First-principles data

HfZrO4 (HZO) (P2_1, No. 4), (100) face, 15.1 Å film by DFT-PBEsol → theoretical band gap 3.5 eV
Na2Au (I4/mcm, No. 140), (101) face, 8.7 Å film by r2SCAN+SOC → WF 2.7 eV